Simulation summary

Task: estimate the optB88-vdW result for monoclinic Hf1 O4 Ti1 (space group C2, monoclinic) (+2% isotropic strain within the (001) plane).
Answer: volume 13 Å³ per atom

Q: What does r2SCAN give for orthorhombic Hf3 N4 Ti1 (space group Imm2, orthorhombic)?
A: The density is 11.99 g/cm³, the mean distance to the nearest neighbour is 2.215 Å, the lattice constant a is 3.093 Å, the lattice constant b is 10.70 Å, the lattice constant c is 5.350 Å and the mean distance from the Ti site to its 6 nearest neighbours is 2.211 Å.

Task: estimate the r2SCAN result for monoclinic F3 Ni1 O1 Tl1 (space group P21, monoclinic).
Answer: net magnetic moment 0.0 μB per atom

Task: estimate the PBEsol result for tetragonal Ba2 O6 Ti1 Zr1 (space group P4/mmm, tetragonal) (+1.2% isotropic strain within the (001) plane) (remark: doubtful: the differences between the cells may be largely numerical noise or rounding).
Answer: mean electron effective mass 0.58 electron masses

Task: estimate the LDA result for tetragonal Hf1 Mo1 O8 Zr2 (space group P-4m2, tetragonal).
Answer: calculated band gap 0.0 eV

Task: estimate the PBEsol result for hexagonal Ge1 Pt2 (space group P63/mmc, hexagonal) (under an applied pressure of 5 GPa).
Answer: change in volume -2.613 %

Task: estimate the PBE result for SnGe3 (space group P-4m2) (+1% biaxial strain in the (110) plane).
Answer: calculated band gap 0.0 eV

Task: estimate the GW (G0W0@PBE) result for α-LiAlO2 (space group R-3m, rhombohedral) (under an applied pressure of 6 GPa).
Answer: calculated band gap 9.4 eV

Task: estimate the r2SCAN result for monoclinic Ni1 Pd1 Pt2 Si4 (space group Pm, monoclinic).
Answer: mean distance from the Pd site to its 10 nearest neighbours 2.634 Å

Q: What does SevenNet-l3i5 (machine-learned potential) give for Mo3C2Si (space group P63/mmc)?
A: The shear modulus (Hill average) is 53.16 GPa, the Young's modulus (Hill average) is 148.2 GPa, the elastic constant C11 is 271.8 GPa, the elastic constant C12 is 185.6 GPa, the elastic constant C13 is 221.1 GPa and the elastic constant C33 is 329.8 GPa.

Q: What does PBE+D3 give for wurtzite CdSe (-3% uniaxial strain parallel to [0001])?
A: The lowest optical phonon at the zone centre (negative if imaginary) is 28.52 cm⁻¹.

Q: What does r2SCAN give for Au3Cu3Sn2 (space group Amm2) (-4.5% uniaxial strain along [010], other dimensions held) (remark: doubtful)?
A: The energy relative to the unstrained cell is 14.13 meV/atom.

In experiments on unstrained Fe2 O3 (α, corundum, R-3c), the ordered moment is 5 μB (for Fe, approximate, neutron diffraction).
Task: estimate the PBE result for rhombohedral Fe2 O3 (space group R-3c, rhombohedral) (uniaxial ε_[1-100] = +1.5%, ε⊥ = 0).
Answer: density of states within about 0.2 eV of the Fermi level 0.765 states/eV per atom, spin polarisation near the Fermi level -97.68 %, largest spin moment on one atom 0.868 μB, energy relative to the unstrained cell 1.544 meV/atom and uniaxial stress, positive in tension 4.408 GPa

Experimentally, Al1 Cu1 Te2 (chalcopyrite, I-42d) has a band gap of 2.06 eV (300 K).
Task: estimate the PBE0 result for trigonal Al1 Cu1 Te2 (space group P3m1, trigonal).
Answer: calculated smallest direct gap 0.512 eV

Q: What does PBEsol give for rhombohedral Al2 As1 Ga2 P3 (space group R3m, rhombohedral)?
A: The formation energy is -0.5 eV per atom.

Q: What does MACE-MPA-0 (machine-learned potential) give for rhombohedral Mg1 Mn1 Se2 (space group R3m, rhombohedral) (remark: not the ground state; without LO-TO splitting)?
A: The highest zone-center phonon frequency is 259 cm⁻¹.